Simulation summary

[DFT (PBEsol)] tetragonal Fe-Co-Pd compound FeCoPd (110) [No. 107], 7.8 Å thick: surface energy = 2.24 J m⁻²